First-principles data

CaAgZn [C2/m], (001) surface, 5.3 Å film | optB88-vdW | electronic density of states near the Fermi level (within about 0.2 eV): 0.489 states/eV per atom
NbWMo [Fmm2], (100) surface, 6.4 Å film | DFT (PBE) | electronic density of states near the Fermi level (within about 0.2 eV): 1.434 states/eV per atom
B2 LaZn | DFT (PBE) | electronic density of states near the Fermi level (within about 0.2 eV): 1.069 states/eV per atom | average Fermi velocity: 4.009 10⁵ m/s
AlCu [R-3m], (11-20) surface, 6.9 Å film | DFT-LDA (remark: doubtful) | electronic density of states near the Fermi level (within about 0.2 eV): 0.336 states/eV per atom
tetrataenite (NiFe) | DFT (PBEsol) | electronic density of states near the Fermi level (within about 0.2 eV): 0.627 states/eV per atom | average Fermi velocity: 4.597 10⁵ m/s | spin polarization near EF: -33.63 % | max. atomic spin moment ms: 2.560 μ_B; vs experiment: Fe0.5Ni0.5 (alloy, Fm-3m): ordered moment = 2.6 μB (for Fe, neutron diffraction and magnetometry)
Al6 Co1 Ni1 Ru4(0 1 0) [Cmmm], thickness t = 18.5 Å | DFT (PBEsol) | electronic density of states near the Fermi level (within about 0.2 eV): 0.641 states/eV per atom | spin polarization near EF: -7.12 % | max. atomic spin moment ms: 0.338 μ_B
rock-salt indium mononitride(0 0 1), thickness t = 18.6 Å | optB88-vdW | electronic density of states near the Fermi level (within about 0.2 eV): 0.271 states/eV per atom
Ni1 Pt1 Si2(1 0 0) [Pmn21], thickness t = 3.5 Å | DFT (PBE) | electronic density of states near the Fermi level (within about 0.2 eV): 0.702 states/eV per atom
Au1 Cd1 Sb1(1 1 0) [F-43m], thickness t = 11.8 Å | DFT (PBEsol) | electronic density of states near the Fermi level (within about 0.2 eV): 0.356 states/eV per atom
Co4 Hf1 Si4 Zr1(0 1 0) [C2/m], thickness t = 3.7 Å | PW91 | electronic density of states near the Fermi level (within about 0.2 eV): 0.864 states/eV per atom
EuO (europous oxide) [Fm-3m] | DFT (PBEsol) (remark: doubtful) | electronic density of states near the Fermi level (within about 0.2 eV): 0.764 states/eV per atom | spin polarization near EF: 82.38 %
rock-salt scandium monoantimonide(0 0 1) [Fm-3m], thickness t = 11.8 Å | DFT (PBE) | electronic density of states near the Fermi level (within about 0.2 eV): 0.176 states/eV per atom